DFT results

formula & symmetry & system & theory & remark & E$_{surf}$ [J/m2] \\
\hline
(100) W$_2$Co$_2$BAs surface & #31 & 6.8 Å slab & MACE-MPA-0 (machine-learned potential) & - & 2.48 \\
(100) orthorhombic ZnGeN$_2$ surface & #33 & 10.9 Å slab & PBE & doubtful: it includes the strain energy of another functional's geometry & 1.77 \\
(11$\bar{2}$0) ordered Ga$_{0.5}$Al$_{0.5}$P$_{0.5}$Sb$_{0.5}$ surface & #156 & 6.1 Å slab & PBE+D3(BJ) & doubtful: it includes the strain energy of another functional's geometry & 0.69 \\
SnC & Fm-3m & (001) surface, 7.1 Å film & PET-OMat-S (machine-learned potential) & - & 0.67 \\